Simulation summary

[DFT (r2SCAN)] ZnBi3Ba4O12 (space group Im-3m): magnitude of e²qQ/h at the Bi site = 249 MHz, maximum bismuth nuclear quadrupole resonance (NQR) frequency = 41.4 MHz, main component V_zz of the EFG tensor at Zn = 0.00 ×10²¹ V/m²
[r2SCAN+rVV10] C8H12N6NiO2S2 (space group P21/c): magnitude of e²qQ/h at the O site = 10.4 MHz, maximum oxygen nuclear quadrupole resonance (NQR) frequency = 3.07 MHz, main component V_zz of the EFG tensor at S = -20.3 ×10²¹ V/m², η_Q(S) = 0.36, magnitude of e²qQ/h at the S site = 34.1 MHz, maximum sulfur nuclear quadrupole resonance (NQR) frequency = 17.4 MHz
[DFT (r2SCAN)] InPt2S3 (space group P-3m1): magnitude of e²qQ/h at the S site = 7.97 MHz, maximum sulfur nuclear quadrupole resonance (NQR) frequency = 4.13 MHz
[DFT (r2SCAN)] CoCu2Ba2O2S2 (space group I4/mmm): magnitude of e²qQ/h at the Cu site = 4.49 MHz, maximum copper nuclear quadrupole resonance (NQR) frequency = 2.25 MHz, main component V_zz of the EFG tensor at Co = -0.75 ×10²¹ V/m², η_Q(Co) = 0.30, magnitude of e²qQ/h at the Co site = 7.62 MHz, maximum cobalt nuclear quadrupole resonance (NQR) frequency = 1.62 MHz
[DFT (r2SCAN)] BaCo4Sn6 (space group I-42m): magnitude of e²qQ/h at the Co site = 17.7 MHz, maximum cobalt nuclear quadrupole resonance (NQR) frequency = 3.71 MHz
[DFT (r2SCAN)] AuNbTi2N (space group P4/mmm): magnitude of e²qQ/h at the Nb site = 105 MHz, maximum niobium nuclear quadrupole resonance (NQR) frequency = 17.5 MHz, main component V_zz of the EFG tensor at N = -0.23 ×10²¹ V/m², η_Q(N) = 0.00, magnitude of e²qQ/h at the N site = 0.113 MHz, maximum nitrogen nuclear quadrupole resonance (NQR) frequency = 0.085 MHz
[DFT (r2SCAN)] LiThAsO (space group P4/nmm): magnitude of e²qQ/h at the Th site = 1726 MHz, maximum thorium nuclear quadrupole resonance (NQR) frequency = 518 MHz, main component V_zz of the EFG tensor at As = 0.74 ×10²¹ V/m², η_Q(As) = 0.00, magnitude of e²qQ/h at the As site = 5.60 MHz, maximum arsenic nuclear quadrupole resonance (NQR) frequency = 2.80 MHz
[r2SCAN+U] CrNa2H2F8 (space group C2/m): magnitude of e²qQ/h at the Cr site = 31.4 MHz, maximum chromium nuclear quadrupole resonance (NQR) frequency = 15.7 MHz, main component V_zz of the EFG tensor at H = 3.02 ×10²¹ V/m², η_Q(H) = 0.01, magnitude of e²qQ/h at the H site = 0.209 MHz, maximum hydrogen nuclear quadrupole resonance (NQR) frequency = 0.157 MHz
[DFT (r2SCAN)] Zn2ZrSi (space group P4/mmm): magnitude of e²qQ/h at the Zn site = 13.5 MHz, maximum zinc nuclear quadrupole resonance (NQR) frequency = 3.58 MHz, main component V_zz of the EFG tensor at Si = 5.60 ×10²¹ V/m², η_Q(Si) = 0.00
[DFT (r2SCAN)] CsS2AtO8 (space group C2/m): magnitude of e²qQ/h at the S site = 8.88 MHz, maximum sulfur nuclear quadrupole resonance (NQR) frequency = 4.57 MHz, main component V_zz of the EFG tensor at At = -489 ×10²¹ V/m², η_Q(At) = 0.07
[DFT (r2SCAN)] BiRb3Sb2O6 (space group P-3m1): magnitude of e²qQ/h at the Sb site = 392 MHz, maximum antimony nuclear quadrupole resonance (NQR) frequency = 118 MHz, main component V_zz of the EFG tensor at O = 10.0 ×10²¹ V/m², η_Q(O) = 0.09, magnitude of e²qQ/h at the O site = 6.19 MHz, maximum oxygen nuclear quadrupole resonance (NQR) frequency = 1.85 MHz
[DFT (r2SCAN)] Sn2InZnBa (space group I-4m2): magnitude of e²qQ/h at the Zn site = 2.68 MHz, maximum zinc nuclear quadrupole resonance (NQR) frequency = 0.803 MHz, main component V_zz of the EFG tensor at In = -7.39 ×10²¹ V/m², η_Q(In) = 0.00, magnitude of e²qQ/h at the In site = 138 MHz, maximum indium nuclear quadrupole resonance (NQR) frequency = 23.0 MHz
[DFT (r2SCAN)] CuNiScSi2 (space group I-4m2): magnitude of e²qQ/h at the Ni site = 0.629 MHz, maximum nickel nuclear quadrupole resonance (NQR) frequency = 0.314 MHz, main component V_zz of the EFG tensor at Cu = 0.84 ×10²¹ V/m², η_Q(Cu) = 0.00, magnitude of e²qQ/h at the Cu site = 4.47 MHz, maximum copper nuclear quadrupole resonance (NQR) frequency = 2.24 MHz
[DFT (r2SCAN)] Sn4CuPd3Ba2 (space group P-4m2): magnitude of e²qQ/h at the Cu site = 4.44 MHz, maximum copper nuclear quadrupole resonance (NQR) frequency = 2.22 MHz
[r2SCAN+rVV10] C16H10ClN3O2Zn (space group P21/m): magnitude of e²qQ/h at the O site = 6.48 MHz, maximum oxygen nuclear quadrupole resonance (NQR) frequency = 1.80 MHz, main component V_zz of the EFG tensor at Cl = 9.78 ×10²¹ V/m², η_Q(Cl) = 0.05, magnitude of e²qQ/h at the Cl site = 19.3 MHz, maximum chlorine nuclear quadrupole resonance (NQR) frequency = 9.67 MHz
[r2SCAN+rVV10] InNaSeS (space group I212121): magnitude of e²qQ/h at the In site = 120 MHz, maximum indium nuclear quadrupole resonance (NQR) frequency = 19.8 MHz, main component V_zz of the EFG tensor at Se = -20.3 ×10²¹ V/m², η_Q(Se) = 0.75, main component V_zz of the EFG tensor at S = -10.2 ×10²¹ V/m², η_Q(S) = 0.77
[DFT (r2SCAN)] LaSrON (space group R3m): magnitude of e²qQ/h at the La site = 41.0 MHz, maximum lanthanum nuclear quadrupole resonance (NQR) frequency = 8.79 MHz, main component V_zz of the EFG tensor at O = -0.53 ×10²¹ V/m², η_Q(O) = 0.00, magnitude of e²qQ/h at the O site = 0.325 MHz, maximum oxygen nuclear quadrupole resonance (NQR) frequency = 0.098 MHz
[DFT (r2SCAN)] Au2PdLa (space group Pmmn): magnitude of e²qQ/h at the Pd site = 284 MHz, maximum palladium nuclear quadrupole resonance (NQR) frequency = 85.3 MHz
[DFT (r2SCAN)] ZrCuZn (space group P-6m2): magnitude of e²qQ/h at the Cu site = 20.7 MHz, maximum copper nuclear quadrupole resonance (NQR) frequency = 10.3 MHz, main component V_zz of the EFG tensor at Zn = 7.18 ×10²¹ V/m², η_Q(Zn) = 0.00, magnitude of e²qQ/h at the Zn site = 21.2 MHz, maximum zinc nuclear quadrupole resonance (NQR) frequency = 6.36 MHz
[DFT (r2SCAN)] TiCaTeO6 (space group P312): magnitude of e²qQ/h at the O site = 5.66 MHz, maximum oxygen nuclear quadrupole resonance (NQR) frequency = 1.67 MHz
[r2SCAN+U] MoCoSr2O6 (space group C2/m): magnitude of e²qQ/h at the Co site = 106 MHz, maximum cobalt nuclear quadrupole resonance (NQR) frequency = 22.6 MHz, main component V_zz of the EFG tensor at Mo = 0.94 ×10²¹ V/m², η_Q(Mo) = 0.32, magnitude of e²qQ/h at the Mo site = 0.501 MHz, maximum molybdenum nuclear quadrupole resonance (NQR) frequency = 0.148 MHz
[DFT (r2SCAN)] CuRh3Ni2 (space group C2/c): magnitude of e²qQ/h at the Cu site = 1.58 MHz, maximum copper nuclear quadrupole resonance (NQR) frequency = 0.853 MHz
[DFT (r2SCAN)] La2MgPd3Sb4 (space group P-4m2): magnitude of e²qQ/h at the Mg site = 2.14 MHz, maximum magnesium nuclear quadrupole resonance (NQR) frequency = 0.643 MHz
[r2SCAN+rVV10] CaKSbS4 (space group P21/m): magnitude of e²qQ/h at the Ca site = 1.86 MHz, maximum calcium nuclear quadrupole resonance (NQR) frequency = 0.367 MHz, main component V_zz of the EFG tensor at Sb = -2.58 ×10²¹ V/m², η_Q(Sb) = 0.69, magnitude of e²qQ/h at the Sb site = 33.9 MHz, maximum antimony nuclear quadrupole resonance (NQR) frequency = 9.44 MHz